First-principles data

According to r2SCAN+rVV10, the reaction CH3O3S* + H* → MeSO3H at a full inhibitor layer of methanesulfonic acid (bound by MeSO3H + OH* → CH3SO3* + H2O; 3.4 per nm²) on a-SiO2 with an OH site density of 4.1 sites/nm² (1.45 nm² cell) (remark: this method missed its lab check on layers' densities and losses; one patch of a glass that a learned potential made; the products lie above the transition state; the slab has a lower form) has an energy barrier of 1.10 eV.
According to r2SCAN+rVV10, the etch step *NbF4 + *F → NbF5(g) (the Nb is an adatom, and takes F from the terrace) on Nb(110) with a terrace F coverage of 7.3 nm⁻² (1.23 nm² cell) (remark: not checked against measurements; a higher saddle may lie on the way) has a reaction barrier of 0.77 eV, an E_TS − E_products(ads) of 0.14 eV and an overall energy barrier, desorption included (largest energy rise from any state to any later state) of 3.80 eV.